RuSi (ruthenium monosilicide) (Pm3̄m, No. 221) (uniaxial tension along [111] superimposed on a constant hydrostatic pressure of 8 GPa, other stress components relaxed, stress and strain relative to the hydrostatic state) was studied in DFT (r2SCAN) (remark: past the first instability in r2SCAN), where its relative change in volume ΔV/V_0 under 25% tensile strain equals 9.7 %, its relative change in volume ΔV/V_0 under 27.5% tensile strain equals 10.6 %, its relative change in volume ΔV/V_0 under 30% tensile strain equals 11.5 % and its relative change in volume ΔV/V_0 under 32.5% tensile strain equals 12.3 %.
An ordered alloy with Rh on 1 of 16 Cu sites in Cu (Fm-3m) (neutral Cu15Rh cell of symmetry Im-3m, in tension along [110], other stresses relaxed) was studied in DFT (r2SCAN), where its relative change in volume ΔV/V_0 under 10% tensile strain equals 1.5 %.
TaC (Fm-3m) (in tension along [110], other stresses relaxed) was studied in DFT (r2SCAN) (remark: past the first instability in r2SCAN), where its relative change in volume ΔV/V_0 under 10% tensile strain equals 5.1 %, its relative change in volume ΔV/V_0 under 12.5% tensile strain equals 6.4 %, its relative change in volume ΔV/V_0 under 15% tensile strain equals 7.7 %, its relative change in volume ΔV/V_0 under 17.5% tensile strain equals 8.8 %, its relative change in volume ΔV/V_0 under 20% tensile strain equals 9.9 % and its relative change in volume ΔV/V_0 under 22.5% tensile strain equals 10.9 %.
Within DFT (r2SCAN), HfN (Fm-3m) (in tension along [110], other stresses relaxed) (remark: past the first instability in r2SCAN) is found to have a relative change in volume ΔV/V_0 under 35% tensile strain of 19.9 %, a relative change in volume ΔV/V_0 under 37.5% tensile strain of 22.0 %, a relative change in volume ΔV/V_0 under 40% tensile strain of 24.1 %, a relative change in volume ΔV/V_0 under 42.5% tensile strain of 26.4 % and a relative change in volume ΔV/V_0 under 45% tensile strain of 28.6 %.